{"formula": "zincblende zinc monosulfide", "case": "iridium dopant on a zinc site", "xc": "DD-RSH-CAM", "nearest-neighbour distance dNN of Ir (neighbour: S), charge -1 [Å]": 2.31, "Δr(Ir) from the lattice site, q = -1 [Å]": 0.39, "nearest-neighbour distance dNN of Ir (neighbour: S), charge -2 [Å]": 2.29, "Δr(Ir) from the lattice site, q = -2 [Å]": 0.57}